Computed values

With DFT-PBE, we obtain for a (111) thin film of Cu (~10 Å thick, outermost Cu replaced by Ag) a density of states N(E) averaged over approximately EF ± 0.2 eV of 0.284 states/eV per atom.

With DFT-PBE, we obtain for a Ge1 Si1 Ti1(110) slab (space group No. 22) (film 8.5 angstroms in thickness) a density of states N(E) averaged over approximately EF ± 0.2 eV of 0.571 states/eV per atom.